Calculations on 3R-CaGe2 in R-3m with rMS-RPBEl (remark: doubtful: it includes the strain energy of another functional's geometry) yield an enthalpy of formation of -0.47 eV/atom.